cesium hexafluoronickelate(IV) (Fm-3m), (110) surface, 6.2 Å film by DFT (PBEsol) => surface energy 0.16 J m⁻²